SiHI2 adsorbate on the Si-terminated (011) surface of PtSi (axis setting b < a < c) precovered with 17.7 Pt atoms per nm², 1.58 nm² cell | rev-vdW-DF2 (remark: a pose with a barely broken bond is lower; an adsorbed state may be short-lived) | shortest bond from adsorbate I to surface Pt: 2.64 Å | shortest bond from adsorbate Si to surface Pt: 2.43 Å | longest I-Si bond length within the adsorbate: 2.72 Å | Si-H bond length within the adsorbate: 1.50 Å